Simulation summary

r²SCAN+rVV10 run on Ir (110) [Fm-3m] on Ba3As2O8 (01-12) [R-3m] finished: shortest nearest-neighbor distance across the interface = 2.09 Å, interfacial dipole shift = 1.68 eV
r²SCAN+rVV10 run on HfN (100) [Fm-3m] on AgInTe2 (110) [I-42d], fit 2 (remark: this method failed a lab check: work of separation) finished: ideal work of separation (W_sep) = 1.33 J m⁻²